compound, case, theory, remark, electronic contribution to the mean static polarizability [Å^3]
gaseous Co(MeCp)(CO), name: carbonyl(methylcyclopentadienyl)cobalt, ωB97M-V without VV10//ωB97X-D3(BJ), not checked against measurements, 16.2
gaseous RhHF2, name: difluorohydridorhodium, ωB97M-V without VV10//ωB97X-D3(BJ), not checked against measurements, 5.20